First-principles data

amorphous InGaZnO4 of low density (4.75 g/cm³), O atom (bonded to 1 In, 1 Ga and 1 Zn; 2.64 Å from the defect) at an O vacancy (charge 0; the missing O was bonded to 2 In and 1 Ga; nearest metals Ga at 1.9 Å, In at 1.9 Å, In at 2.4 Å, Zn at 3.3 Å and Zn at 3.4 Å)
functional: DFT (r2SCAN)
remark: such values missed their lab check; a learned potential made the glass; the structure isn't a minimum in HSE06
C_Q (e²qQ/h) of ¹⁷O: 4.95 MHz
electric-field-gradient (EFG) asymmetry η: 0.33

amorphous Si3N4 with 4.3 NH2 and 4.3 NH per nm², reaction Mo(CO)6 → Mo(CO)5* + CO at a full inhibitor layer of acetic acid (bound by AcOH + NH2* → C2H3O2* + NH3; 4.3 per nm²), less one molecule per cell,, 1.16 nm² cell, gas at 10 Pa
functional: transition-state theory on r2SCAN+rVV10
remark: not checked against measurements; its edge-sharing tetrahedra may be unusually reactive; one patch of a glass that a learned potential made; the slab has a lower form; with estimated vibrations
log10 of the net rate per site in s⁻¹ at 150 °C, for this reaction in the absence of competing ones: -8.0
log10 of the net rate per site in s⁻¹ at 250 °C, for this reaction in the absence of competing ones: -6.5
log10 of the net rate per site in s⁻¹ at 350 °C, for this reaction in the absence of competing ones: -5.5

non-crystalline HfO2 with 6.7 surface OH groups per square nanometer, reaction Si(nBu)(OH)3 → Si(nBu)(OH)2* + OH* (Si(nBu)(OH)3 = butyltrihydroxysilane), A = 1.19 nm² per cell
functional: optB88-vdW//r2SCAN+rVV10
remark: r2SCAN+rVV10 missed its lab check on barriers; one patch of a glass that a learned potential made; other bonds change too
ΔE‡ (from the adsorbed state): 0.82 eV
transition-state energy referenced to the reactants at infinite separation: -1.10 eV

non-crystalline SiO2 with 4.1 surface OH groups per square nanometer, reaction O-H* + Mo(NtBu)2(NMe2)2 → O-Mo(NtBu)2(NMe2)* + HNMe2 (Mo(NtBu)2(NMe2)2 = bis(tert-butylimido)bis(dimethylamido)molybdenum) at a full inhibitor layer of bis(dimethylamino)dimethylsilane (bound by SiMe2(NMe2)2 + H* → SiC4H12N* + C2H7N; 2.1 per nm²), less one molecule per cell,, A = 1.45 nm² per cell
functional: ωB97M-V//r2SCAN+rVV10
remark: not checked against measurements; from a constrained structure, not a true saddle; one patch of a glass that a learned potential made; the reference layer relaxed to a lower form; the slab has a lower form
transition-state energy referenced to the reactants at infinite separation: -0.66 eV
ΔE‡ (from the adsorbed state): 0.33 eV